{"formula": "a-InGaZnO4 (cooling rate 3 K/ps)", "case": "Ga atom (bonded to 4 O; 2.70 Å from the defect) at interstitial H (charge -1; as H on metal; nearest metals In at 1.7 Å, Zn at 2.5 Å, Ga at 2.7 Å, Ga at 2.7 Å and Ga at 3.6 Å)", "xc": "HSE06 on r²SCAN geometries", "remark": "such values missed their lab check; a learned potential made the glass; usually not the lowest form at this charge; includes a lasting rearrangement of the glass", "quadrupole coupling C_Q of ⁷¹Ga [MHz]": 36.6}